Formula  Symmetry  Case  Functional  Remark  Result
Mn<sub>5</sub>Fe  No. 38  -  MEAM (force field)  without LO-TO splitting  top optical phonon 239 cm-1
ScAgSe2  R-3m  -  PBE0  -  theoretical band gap 2.59 eV
V<sub>6</sub>Ni<sub>3</sub>Pt  No. 38  P = 4 GPa  DFT-PBEsol  -  density of states within about 0.2 eV of the Fermi level 0.958 states/eV per atom
Pd6Ni  C2/m  -  DFT-PBEsol  -  net moment 0.40 μB/atom
ZrCr2MnO8  Cm  on the lattice of TiCr2MnO8  DFT (r2SCAN)  -  net moment 0.58 μB/atom
ordered Zr<sub>0.5</sub>Ti<sub>0.5</sub>B  No. 14  -  DFT-PBEsol  -  energy of formation -0.76 eV/atom
Mo<sub>5</sub>Ru<sub>3</sub>Ni<sub>2</sub>  No. 8  -  DFT (r2SCAN)  -  density of states within about 0.2 eV of the Fermi level 0.899 states/eV per atom
Y<sub>3</sub>Au<sub>2</sub>Mg<sub>3</sub>  No. 189  -  PET-OMat-S (machine-learned potential)  -  bulk modulus 58 GPa
Fe<sub>2</sub>Rh<sub>3</sub>Ge  No. 164  -  DFT (r2SCAN)  -  refractive index at 193 nm 1.551
Ru<sub>5</sub>NiSi<sub>6</sub>  No. 12  -  SCAN+rVV10  -  density of states within about 0.4 eV of the Fermi level 0.408 states/eV per atom
Ti3Mn2Pd  P4/mmm  on the lattice of Hf3Mn2Pd  AM05  doubtful: the average over energy may be far from the value at the Fermi level itself, and can even change the other way  density of states within about 0.2 eV of the Fermi level 0.621 states/eV per atom
PbSrNBr  No. 160  -  DFT (LDA)  -  energy of formation -1.04 eV/atom